Crystal; Symmetry; System; Theory; Result
CsC2O2; C2/m, No. 12; +2.4% uniaxial strain along [010]; DFT (r2SCAN); "longest Cs–X distance (X = first-shell neighbor) 3.170 angstrom; mean ε_trans -1.101 %"
ordered Cs0.75Rb0.25AsH; P1, No. 1; at 3 GPa; hybrid DFT (HSE06); "longest Cs–X distance (X = first-shell neighbor) 3.092 angstrom; relative volume change -19.52 %"
ordered Cs0.75Rb0.25Br; Cmmm, No. 65; -; DFT (r2SCAN); longest Cs–X distance (X = first-shell neighbor) 3.688 angstrom
Cs2SrPb2Se4; C2/m; -1.5% biaxial strain in the (001) plane; DFT (r2SCAN); "longest Cs–X distance (X = first-shell neighbor) 4.572 angstrom; lattice strain Δd/d0 of the (001) planes 1.089 %"